Crystal & Space group & Case & Theory & r2SCAN-calculated critical temperature for superconductivity at a hole doping level of 0.1 per atom [K] & Anisotropic T$_c$ at a doping of 0.1 holes per atom (r2SCAN) [K] & r2SCAN electron-phonon coupling constant λ at a doping of 0.1 holes per atom & Logarithmic average frequency of the Eliashberg function α²F(ω) from r2SCAN with 0.1 doped holes per atom [meV] \\
\hline
rhombohedral NaYS$_2$ (sodium yttrium sulfide) & R$\bar{3}$m, no. 166 & carriers: holes, per-atom: 0.1 & r2SCAN meta-GGA & 0.0 & 0.0 & 0.19 & 15.9 \\
rhombohedral LiYSe$_2$ (lithium yttrium selenide) & R$\bar{3}$m, no. 166 & carriers: holes, per-atom: 0.1 & r2SCAN meta-GGA & 0.0 & 0.0 & 0.27 & 14.5 \\
trigonal YCuSe$_2$ (yttrium copper selenide) & P3m1, no. 156 & carriers: holes, per-atom: 0.1 & r2SCAN meta-GGA & 0.0 & 0.0 & 0.19 & 11.9 \\
zinc-blende gallium phosphide & F$\bar{4}$3m, no. 216 & carriers: holes, per-atom: 0.1 & r2SCAN meta-GGA & 0.0 & 0.0 & 0.30 & 22.4 \\